First-principles data

formula & space group & theory & mean electron effective mass [m_e] \\
\hline
Hg2P2Se6 & P-1 & r2SCAN & 0.27 \\